At the r²SCAN molecular dynamics level, a primary knock-on molybdenum atom in molybdenum disulphide (MoS2) (2H, struck atom bonded to 6 S, 150-atom supercell, T = 0 K, r2SCAN+rVV10 lattice, kick direction near 3° off [10-10], 65° from pointing at a bonded neighbour, straight-line path 1.4 Å from the Mo atom 2.8 Å in front) shows a largest single-atom E_kin excluding the struck atom, following a recoil of 6.91 eV of 0.3 eV, a largest single-atom E_kin excluding the struck atom, following a recoil of 11.9 eV of 1.9 eV, a largest single-atom E_kin excluding the struck atom, following a recoil of 14.3 eV of 2.0 eV, a largest single-atom E_kin excluding the struck atom, following a recoil of 17.2 eV of 2.8 eV, a largest single-atom E_kin excluding the struck atom, following a recoil of 20.6 eV of 3.7 eV and a largest single-atom E_kin excluding the struck atom, following a recoil of 24.8 eV of 4.8 eV.